Simulation summary

- wurtzite AlN with B on 2.08% of the cation sites, stress-free, one quasi-random Al47BN48 cell: r2SCAN+rVV10 density 3.288 g/cm³, effective polar phonon frequency (perpendicular to c) 676 cm-1, effective polar phonon frequency (along c) 624 cm-1
- w-GaN:La with La at 8.33% of cation sites, (0001) film at +1% biaxial strain, one quasi-random Ga44La4N48 cell: r2SCAN+rVV10 density 6.112 g/cm³, effective polar phonon frequency (perpendicular to c) 490 cm-1, effective polar phonon frequency (along c) 467 cm-1
- wurtzite ZnO with Be on 25% of the cation sites, (0001) film at +1% biaxial strain, one quasi-random Zn36Be12O48 cell: r2SCAN+rVV10 density 5.379 g/cm³, effective polar phonon frequency (perpendicular to c) 444 cm-1, effective polar phonon frequency (along c) 413 cm-1
- N-doped m-ZrO2 (P21/c), 3.12% of anion sites substituted, with 1.56% compensating O vacancies, clamped to the polar phase's (001) plane at 0% biaxial strain, in its own lowest orientation, Zr32O61N2 cell: r2SCAN+rVV10 density 5.830 g/cm³, effective polar phonon frequency 353 cm-1
- o-ZrO2 (Pca2₁, polar), stress-free: r2SCAN+rVV10 density 6.037 g/cm³, effective polar phonon frequency 307 cm-1
- solid Ti2(C6H15NSi)2(NMe2)4 (C6H15NSi has SMILES CC[Si]([N-2])(CC)CC), molecular crystal, space group P21/c, 2 formula units per primitive cell: rev-vdW-DF2 density 1.168 g/cm³, lattice constant along the unique axis 12.750 Å, lowest optical phonon wavenumber at Γ 27 cm-1
- lanthanum-doped HfO2 in the polar Pca2_1 phase, La on 6.25% of cation sites with compensating V_O on 1.56% of O sites, (111) film at +2% biaxial strain, one quasi-random Hf30La2O63 cell: r2SCAN+rVV10 density 9.972 g/cm³, effective polar phonon frequency 268 cm-1
- P21/c monoclinic phase of Hf0.5Zr0.5O2 with Al dopants at 6.25% of cation sites and charge-neutralizing O vacancies at 1.56% of sites, clamped to the polar phase's (001) plane at +3% biaxial strain, in its own lowest orientation, one quasi-random Hf15Zr15Al2O63 cell: r2SCAN+rVV10 density 7.578 g/cm³, effective polar phonon frequency 340 cm-1
- Ce-doped Pca21 ZrO2, 12.5% of cation sites, with (010)-layered dopants occupying adjacent cation planes in sequence, stress-free, Zr28Ce4O64 cell: r2SCAN+rVV10 density 6.159 g/cm³, effective polar phonon frequency 280 cm-1
- solid Si2H6S (SMILES [SiH3]S[SiH3]), molecular crystal, space group Pbcn, 8 formula units per primitive cell: rev-vdW-DF2 density 1.260 g/cm³, shortest lattice constant 7.918 Å, middle lattice constant 8.639 Å, longest lattice constant 14.529 Å
- tetragonal (P42/nmc) HfO2 with Ce on 6.25% of the cation sites, with the dopants filling adjacent cation planes in turn, normal to the polar phase's c axis, stress-free, Hf30Ce2O64 cell: r2SCAN+rVV10 density 10.346 g/cm³, effective polar phonon frequency 150 cm-1
- solid Mo(C5H5)(CO)3H, molecular crystal, space group P21/c, 4 formula units per primitive cell: rev-vdW-DF2 density 1.919 g/cm³, lattice constant along the unique axis 7.583 Å, lowest optical phonon wavenumber at Γ 17 cm-1
- solid Ga2(mmp)2(Me)4, molecular crystal, space group P21/c, 2 formula units per primitive cell, hypothetical packing copied from the In analogue: rev-vdW-DF2 density 1.434 g/cm³, lattice constant along the unique axis 14.898 Å, lowest optical phonon wavenumber at Γ 30 cm-1
- yttrium-doped ZrO2 in the polar Pca2_1 phase, Y on 12.5% of cation sites with compensating V_O on 3.12% of O sites, (001) film at +2% biaxial strain, one quasi-random Zr28Y4O62 cell: r2SCAN+rVV10 (remark: a more distorted form of the stress-free polar phase is lower) density 5.676 g/cm³, effective polar phonon frequency 275 cm-1
- polar orthorhombic (Pca21) Hf0.5Zr0.5O2 with La on 12.5% of the cation sites and compensating vacancies on 3.12% of the O sites, (111) film at 0% biaxial strain, one quasi-random Hf14Zr14La4O62 cell: r2SCAN+rVV10 density 7.907 g/cm³, effective polar phonon frequency 263 cm-1
- hafnium nitride (HfN) (Fm-3m), random distribution of Ti on the Hf sublattice, 12.0 per 100 lattice sites, or 24% of the Hf sites: PBEsol density 12.3 g/cm³, volume change from the perfect crystal with as many sites (uncertain by 0.5 points or more) -3.6 %
- dimolybdenum nitride (Mo2N) (I41/amd), vacancies created by randomly removing Mo atoms, 6.2 per 100 lattice sites, or 9% of the Mo sites: PBEsol (remark: the perfect host distorts too; even the perfect host changes shape in PBEsol, so it may not keep this structure) density 8.99 g/cm³, volume change from the perfect crystal with as many sites (uncertain by 0.5 points or more) -2.7 %
- HfO2:(Sc,W) in the polar Pca2₁ phase, on 6.25% and 3.12% of cation sites respectively, stress-free, one quasi-random Hf29Sc2WO64 cell: r2SCAN+rVV10 density 10.185 g/cm³, effective polar phonon frequency 309 cm-1
- Si-alloyed polar Pca2₁ Hf0.5Zr0.5O2 with Si on 6.25% of cation sites, (111) film at -1% biaxial strain, one quasi-random Hf15Zr15Si2O64 cell: r2SCAN+rVV10 density 8.047 g/cm³, effective polar phonon frequency 292 cm-1
- amorphous Ir45Ta55, without spin: r2SCAN (remark: not checked against measurements; a learned potential made the glass) density 18.39 g/cm³, density of states at the Fermi level 0.63 states/(eV atom)
- HfO2, tetragonal, S.G. P42/nmc, cation sites 6.25% La and 6.25% Ta, stress-free, one quasi-random Hf28La2Ta2O64 cell: r2SCAN+rVV10 (remark: the tetragonal cell is distorted, and is tetragonal only on average) density 10.220 g/cm³, effective polar phonon frequency 227 cm-1
- wz-AlN:Be,Si with 25% Be and 25% Si as percentages of all cation sites, stress-free, one quasi-random Al24Be12Si12N48 cell: r2SCAN+rVV10 density 3.247 g/cm³, effective polar phonon frequency (perpendicular to c) 652 cm-1, effective polar phonon frequency (along c) 625 cm-1
- w-GaN:Sc with Sc at 8.33% of cation sites, (0001) film at -3% biaxial strain, one quasi-random Ga44Sc4N48 cell: r2SCAN+rVV10 density 6.132 g/cm³, effective polar phonon frequency (perpendicular to c) 588 cm-1, effective polar phonon frequency (along c) 559 cm-1
- monoclinic (P21/c) HfO2 with Y on 6.25% of the cation sites and compensating vacancies on 1.56% of the O sites, clamped to the polar phase's (001) plane at +2% biaxial strain, in its own lowest orientation, one quasi-random Hf30Y2O63 cell: r2SCAN+rVV10 density 9.762 g/cm³, effective polar phonon frequency 342 cm-1
- solid Hf(C9H27Si4)(NMe2)3 (C9H27Si4 has SMILES C[Si](C)(C)[Si-]([Si](C)(C)C)[Si](C)(C)C), molecular crystal, space group R3c, 2 formula units per primitive cell: rev-vdW-DF2 density 1.418 g/cm³, lattice constant a 15.376 Å, lattice constant c 19.159 Å, lowest optical phonon wavenumber at Γ 21 cm-1
- P21/c monoclinic phase of Hf0.5Zr0.5O2 with Eu dopants at 6.25% of cation sites and charge-neutralizing O vacancies at 1.56% of sites, stress-free, one quasi-random Hf15Zr15Eu2O63 cell: r2SCAN+rVV10 density 7.912 g/cm³, effective polar phonon frequency 342 cm-1
- P21/c monoclinic phase of Hf0.5Zr0.5O2 with Be dopants at 3.12% of cation sites and charge-neutralizing O vacancies at 1.56% of sites, stress-free, one quasi-random Zr16Hf15BeO63 cell: r2SCAN+rVV10 density 7.724 g/cm³, effective polar phonon frequency 350 cm-1
- solid Ir2(C14H18)(CO)4 (C14H18 has SMILES CC1=C(C)C2=C(C)C(C)=C(C)C2=C1C), molecular crystal, space group P21/c, 4 formula units per primitive cell: rev-vdW-DF2 density 2.516 g/cm³, lattice constant along the unique axis 10.808 Å
- solid Cu2(C15H28N3)2 (C15H28N3 has SMILES CN(C)C(=NC1CCCCC1)[N-]C1CCCCC1), molecular crystal, space group P-1, 2 formula units per primitive cell: rev-vdW-DF2 density 1.325 g/cm³
- ZrO2:(Al,Ta) in the polar Pca2₁ phase, on 6.25% and 6.25% of cation sites respectively, stress-free, one quasi-random Zr28Al2Ta2O64 cell: r2SCAN+rVV10 density 6.196 g/cm³, effective polar phonon frequency 299 cm-1
- polar orthorhombic (Pca21) Hf0.5Zr0.5O2 with Al on 12.5% of the cation sites and Nb on 12.5% of the cation sites, stress-free, one quasi-random Hf12Zr12Al4Nb4O64 cell: r2SCAN+rVV10 density 7.466 g/cm³, effective polar phonon frequency 293 cm-1
- MoSi2 (I4/mmm), randomly placed Mo atoms on Si sites, 12.2 per 100 lattice sites, or 18% of the Si sites: PBEsol (remark: a cell changed shape, which a film might not allow) density 7.08 g/cm³, volume change from the perfect crystal with as many sites (uncertain by 0.5 points or more) 4.2 %